Simulation summary

DFT-PBEsol gives Bi2CN2O2 (P-3m1) an absorption edge at α = 10 μm⁻¹ of 2.500 eV, a reflectance at 589 nm of 25.94 %, a refractive index at 589 nm of 3.076, an imaginary part of the refractive index at 589 nm of 0.005, a refractive index at 193 nm of 1.743 and an imaginary part of the refractive index at 193 nm of 1.433. MACE-MPA-0 (machine-learned potential) gives Ge7Sn (P-43m) an E_f of 0.03 eV per atom. HISS gives CsIrS₂ (P6₃/mmc) a me* of 0.37 mₑ. DFT (LDA) gives CaZrTeO₆ (P312) a calculated energy band gap of 2.53 eV.